With DFT-r2SCAN, we obtain for MgBeSe2 (I-42d) an elastic stiffness C11 of 96.6 GPa, an elastic stiffness C12 of 47.8 GPa, an elastic stiffness C13 of 50.2 GPa, an elastic stiffness C33 of 76.5 GPa, an elastic stiffness C44 of 42.2 GPa and an elastic stiffness C66 of 36.2 GPa. Calculations on ScHf5Zn6 (Immm) with DFT-r2SCAN yield an elastic stiffness C11 of 212 GPa, an elastic stiffness C12 of 102 GPa, an elastic stiffness C13 of 39.7 GPa, an elastic stiffness C22 of 149 GPa, an elastic stiffness C23 of 101 GPa and an elastic stiffness C33 of 210 GPa. Calculations on Ag2BeSiS4 (I-4) with GW (G0W0@r2SCAN) yield a theoretical energy band gap of 3.57 eV. With r2SCAN shifted to the HSE06 gap, we obtain for MgCd2O3 (P-3m1) a long-wavelength limit of the optical refractive index n∞ of 2.09, a high-frequency dielectric constant ε∞ of 4.37, a n(589 nm) of 2.18, a long-wavelength birefringence of 0.056, a birefringence (λ = 589 nm) of 0.061 and a lowest photon energy with direct absorption coefficient α_dir ≥ 1 μm⁻¹ of 2.98 eV.